Computed values

According to ωB97M-V/SMD//B3LYP-D4, the Si–O bond-breaking reaction of the SiO₂ model cluster Si(OSiH₃)(OH)F-OSiH₃ with HF and HCl in water (associative reaction path, 1 M etchant as a preformed complex, 3 added explicit waters) (remark: this method missed its lab check; in ωB97M-V/SMD it lies below a neighboring minimum, so is no barrier from that side) has a ΔG of TS2 vs. separated reactants (H transfer, 25 °C) of 37.9 kJ mol⁻¹.

At the LC-ωPBE-D3(BJ)/SMD//B3LYP-D4 level, the aqueous etch step in which water breaks the Si-H bond of Si(SiH₃)₂F-H (cluster model for silicon) with the aid of H₃PO₄ (3 additional explicit water molecules, 1 M etchant, associative mechanism) (remark: this method missed its lab check; in ωB97M-V/SMD it lies below a neighboring minimum, so is no barrier from that side) shows a ΔG of TS2 vs. separated reactants (H transfer, 25 °C) of 54.7 kJ mol⁻¹.

According to r2SCAN-D4/SMD//B3LYP-D4, aqueous Si-O scission with OH⁻ as the etching species (Si(OH)F₂-OSiH₃ cluster for SiO₂) (4 additional explicit water molecules, 1 M etchant, associative mechanism) (remark: this method missed its lab check; in ωB97M-V/SMD it lies below a neighboring minimum, so is no barrier from that side) has a ΔG(separated reactants → TS2) at 25 °C with 2 H transfers in TS2 of -4.2 kJ mol⁻¹.

According to PBE0-D3(BJ)/SMD//B3LYP-D4, the aqueous cleavage of the Si-O bond of Si(OH)-O at a corner of the cube Si8O12, whose other corners bear H (a cluster model of SiO2) by acid hydrolysis with H3O⁺ (3 additional explicit water molecules, 1 M etchant, associative mechanism) (remark: this method missed its lab check; in ωB97M-V/SMD it lies below a neighboring minimum, so is no barrier from that side; probably too high, as the hydronium must stay beside the bond) has a ΔG(separated reactants → TS2) at 25 °C with 2 H transfers in TS2 of 96.6 kJ mol⁻¹.

According to r2SCAN-D4/SMD//B3LYP-D4, the aqueous cleavage of the Si-O bond of Si(CF₃)(OH)₂-OSiH₃ (a cluster model of a low-k film or a silane's monolayer) by HF (3 additional explicit water molecules, 1 M etchant, associative mechanism) (remark: this method missed its lab check; in ωB97M-V/SMD it lies below a neighboring minimum, so is no barrier from that side) has a ΔG of TS2 vs. separated reactants (H transfer, 25 °C) of 19.8 kJ mol⁻¹ and a relative Gibbs energy of TS3 (Si-O scission, 25 °C, separated reactants = 0) of 24.5 kJ mol⁻¹.

At the LC-ωPBE-D3(BJ)/SMD//B3LYP-D4 level, NH₂O⁻-induced Si–Si bond breaking in water at a Si(OH)₂-Si edge position of the H-passivated Si10 cage mimicking Si(100) (3 additional explicit water molecules, 1 M etchant, associative mechanism) (remark: this method missed its lab check; in ωB97M-V/SMD it lies below a neighboring minimum, so is no barrier from that side) shows a Gibbs energy change from the separated reactants to transition state 2 (Si–Si bond scission) at 25 °C of 4.2 kJ mol⁻¹.

According to PBE0-D3(BJ)/SMD//B3LYP-D4, the aqueous cleavage of the Si-As bond of SiH2(OH)-AsH2 (a cluster model of arsenic-doped silicon) by acid hydrolysis with H3O⁺ (3 additional explicit water molecules, 1 M etchant, associative mechanism) (remark: this method missed its lab check; no saddle was found, so a constrained structure stands in for it; in ωB97M-V/SMD it lies below a neighboring minimum, so is no barrier from that side; probably too high, as the hydronium must stay beside the bond) has a ΔG(separated reactants → transition state 2) for forming the Si–O bond at 25 °C of 65.0 kJ mol⁻¹.

At the PBE0-D3(BJ)/SMD//B3LYP-D4 level, the aqueous cleavage of the Sc-O bond of ScF2(H2O)-OSc(OH)2(H2O) (a cluster model of Sc2O3) by H2O2 (keeping its O-O bond) (3 further explicit waters, etchant at 1 mol/L, a path on which the metal first binds the new group) (remark: this method missed its lab check; in ωB97M-V/SMD it lies below a neighboring minimum, so is no barrier from that side; includes the metal's uptake of water; the metal may hold too few waters; forms with a further bridge, which can be much lower, were left out) shows a ΔG of TS2 vs. separated reactants (H transfer, 25 °C) of -66.8 kJ mol⁻¹ and a Gibbs free energy of TS3 (H transfer) relative to the separated reactants at 25 °C of -79.9 kJ mol⁻¹.

According to ωB97M-V/C-PCM//B3LYP-D4, aqueous Al-As scission with OH⁻ as the etching species (Al(OH)₂(H₂O)-AsH₂ cluster for AlAs) (with 3 extra water molecules treated explicitly, 1 mol L⁻¹ etchant, via hydrolysis) (remark: this method missed its lab check; in ωB97M-V/SMD it lies below a neighboring minimum, so is no barrier from that side; includes the metal's uptake of water; the metal may hold too few waters) has a ΔG of TS2 vs. separated reactants (H transfer, 25 °C) of -81.8 kJ mol⁻¹.

At the r2SCAN-D4/SMD//B3LYP-D4 level, the Si(OH)₂O(SiH₂O) ring + H₂F₃⁻ reaction (aqueous, Si-O cleavage at Si(OH)₂-O, strained SiO₂ cluster model) (3 additional explicit water molecules, 1 M etchant, associative mechanism) (remark: this method missed its lab check; in ωB97M-V/SMD it lies below a neighboring minimum, so is no barrier from that side) shows a free-energy change from the separated reactants to the second transition state (Si–O bond scission accompanied by hydrogen transfer) at 25 °C of -43.2 kJ mol⁻¹.

According to ωB97M-V/C-PCM//B3LYP-D4, the aqueous-phase hydrolysis of the Ge-O linkage by H₃O⁺ in the Ge(OGeH₃)₂(OH)-OGeH₃ cluster representing GeO₂ (3 additional explicit water molecules, 1 M etchant, associative mechanism) (remark: this method missed its lab check; in ωB97M-V/SMD it lies below a neighboring minimum, so is no barrier from that side; probably too high, as the hydronium must stay beside the bond) has a ΔG of TS2 vs. separated reactants (H transfer, 25 °C) of 47.9 kJ mol⁻¹.

At the r2SCAN-D4/SMD//B3LYP-D4 level, the aqueous cleavage of the In-O bond of In(OH)F(H2O)-OIn(OH)2(H2O) (a cluster model of In2O3) by HF with H3O⁺ (3 further explicit waters, etchant at 1 mol/L, its parts already together, a path on which the metal first binds the new group) (remark: this method missed its lab check; a structure keeps a stray imaginary mode; includes the metal's uptake of water; the metal may hold too few waters; forms with a further bridge, which can be much lower, were left out) shows a G(TS2) − G(separated reactants), In–O forming, In–O breaking, 25 °C of -104.2 kJ mol⁻¹.